First-principles data

Q: What does DFT-r2SCAN give for Bi1 Zr3 (P21/m)?
A: The real part of the relative permittivity at 633 nm is 4.0 and the imaginary permittivity ε″ at 633 nm is 19.

Task: estimate the DFT-r2SCAN result for Mn2 Nb1 Ti3 (P4/mmm).
Answer: real part of the relative permittivity at 633 nm 2.8 and imaginary permittivity ε″ at 633 nm 22

Q: What does DFT-r2SCAN give for Al1 Ga3 In1 (C2/m)?
A: The real part of the relative permittivity at 633 nm is -41 and the imaginary permittivity ε″ at 633 nm is 32.

Q: What does DFT-r2SCAN give for La2Pd4Ge3Sb (P-4m2)?
A: The real part of the relative permittivity at 633 nm is -1.7 and the imaginary permittivity ε″ at 633 nm is 13.